Calculations on Fd-3m LiZn(100) on top of P6<sub>3</sub>/mmc MgMoN<sub>2</sub>(10-14), coincidence cell 2 with r2SCAN+rVV10 with HSE06 band edges (remark: this method failed a lab check: a barrier's change between two metals on one substrate) yield an n-SBH of 1.19 eV and a p-SBH of 0.0873 eV. With HSE06+SOC, we obtain for the interface of ZnS<sub>0.25</sub>Se<sub>0.4375</sub>Te<sub>0.3125</sub> with MgS, (001) orientation, at the in-plane lattice constant of ZnSe a conduction band offset (second layer relative to the first layer) of 0.502 eV, a valence band offset (first layer relative to the second layer) of 2.17 eV, a theoretical bandgap of the first layer of 1.87 eV and a theoretical bandgap of the second layer of 4.54 eV. With r2SCAN+rVV10, we obtain for Ccce AuSn<sub>4</sub>(110) on top of C2/m HgCdO<sub>2</sub>(100) (remark: this method failed a lab check: work of separation) a work of interfacial separation of 1.01 J/m^2. Calculations on C2/m TiO(20-1) on P6/mmm LaGa2(10-12) with r2SCAN+rVV10 yield a work of interfacial separation of 1.62 J/m^2, a shortest interfacial contact distance of 2.60 angstrom and a V<sub>CPD</sub> of -1.20 eV.